First-principles data

| compound | system | functional | remark | log₁₀ of the first-order rate constant for barrier crossing at 400 °C, in s⁻¹ | log₁₀ of the first-order rate constant for barrier crossing at 600 °C, in s⁻¹ | log₁₀ of the first-order rate constant for barrier crossing at 800 °C, in s⁻¹ | log₁₀ of the first-order rate constant for barrier crossing at 1000 °C, in s⁻¹ |
|---|---|---|---|---|---|---|---|
| H-terminated Si(001)-(2×1) under −3.0% biaxial strain | reaction H* + H* → H2(g) (recombinative desorption) with one atom from each of two neighbouring top atoms that aren't dimerised (SiH-H and SiH-H), periodic surface cell, 2.22 nm² | transition-state theory on HSE06-D3(BJ)//r2SCAN+rVV10 | r2SCAN+rVV10 missed its lab check on barriers; a lower path may exist | -5.6 | -1.2 | 1.6 | 3.5 |